{"compound": "TiPtSi2", "system": "(010)-oriented film, ~9 Å thick, indexed on the ordered crystal's axes, outermost Si replaced by Al", "method": "PBEsol", "density of electronic states g(E) within roughly 0.2 eV on either side of the Fermi level [states/eV per atom]": 0.618}
{"compound": "C49 TiSi2", "space_group": "Cmcm", "system": "(001) surface, 8.9 Å film", "method": "SCAN", "remark": "doubtful", "density of electronic states g(E) within roughly 0.2 eV on either side of the Fermi level [states/eV per atom]": 0.317}
{"compound": "ThCr2Si2-type BaCo2As2(101) surface", "system": "3.8 Å slab", "method": "PBE", "density of electronic states g(E) within roughly 0.2 eV on either side of the Fermi level [states/eV per atom]": 0.777, "electron spin polarization in an energy window around EF [%]": -56.74, "maximum local spin moment [Bohr magnetons]": 0.893}
{"compound": "Au5Ag(110) surface", "space_group": "C2/m", "system": "10.9 Å slab", "method": "PBEsol", "density of electronic states g(E) within roughly 0.2 eV on either side of the Fermi level [states/eV per atom]": 0.303}
{"compound": "KNiS2", "space_group": "C2/c", "method": "PBEsol", "density of electronic states g(E) within roughly 0.2 eV on either side of the Fermi level [states/eV per atom]": 0.646}
{"compound": "rock-salt AlAs(001) surface", "system": "13.1 Å slab", "method": "MS2", "density of electronic states g(E) within roughly 0.2 eV on either side of the Fermi level [states/eV per atom]": 0.388}
{"compound": "Li2BaGa2", "space_group": "I4/mmm", "method": "WC", "density of electronic states g(E) within roughly 0.2 eV on either side of the Fermi level [states/eV per atom]": 0.387}
{"compound": "CoNi3B2(110) surface", "space_group": "Fmm2", "system": "7.2 Å slab", "method": "WC", "density of electronic states g(E) within roughly 0.2 eV on either side of the Fermi level [states/eV per atom]": 0.891, "electron spin polarization in an energy window around EF [%]": -32.19, "maximum local spin moment [Bohr magnetons]": 1.050}
{"compound": "MoReSe4", "space_group": "Cm", "method": "rev-vdW-DF2", "density of electronic states g(E) within roughly 0.2 eV on either side of the Fermi level [states/eV per atom]": 0.434}
{"compound": "PdAu(11-20) surface", "space_group": "R-3m", "system": "5.7 Å slab", "method": "PBE", "remark": "doubtful", "density of electronic states g(E) within roughly 0.2 eV on either side of the Fermi level [states/eV per atom]": 1.031}
{"compound": "InSbTe3", "space_group": "R3m", "method": "PBE+D3(BJ)", "remark": "doubtful", "density of electronic states g(E) within roughly 0.2 eV on either side of the Fermi level [states/eV per atom]": 0.163}
{"compound": "CdO", "system": "(001) film, about 12 Å thick", "method": "PBEsol", "remark": "doubtful", "density of electronic states g(E) within roughly 0.2 eV on either side of the Fermi level [states/eV per atom]": 0.060}